DFT results

Rb2AgCrF6 (Fm-3m) by SevenNet-l3i5 (machine-learned potential) => shear modulus (Hill average) 11.48 GPa, Young's modulus (Hill average) 31.55 GPa, elastic constant C11 59.09 GPa, elastic constant C12 33.11 GPa, elastic constant C44 10.57 GPa